At the HSE06 level, manganese interstitial migration in cubic Y$_2$O$_3$ [Ia$\bar{3}$, #206] (path: the lowest for long-range travel, charge +2) (remark: a rival form or path lies close; the supercell may bias an open shell's anisotropy; not checked against measurements) shows a minimum ∂E$_m$/∂ε$_{biax}$ over orientations, (001) plane, tensile strain positive of -29 meV/%, a rate of change of the diffusion barrier with equibiaxial tensile strain in the (001) plane, highest value over orientations of 37 meV/%, a lower limit over orientations of the slope of hopping barrier versus tensile strain, uniaxial loading along [110] of -59 meV/% and a maximum strain derivative of the migration barrier over orientations, uniaxial stress along [110] (tensile strain positive) of 69 meV/%.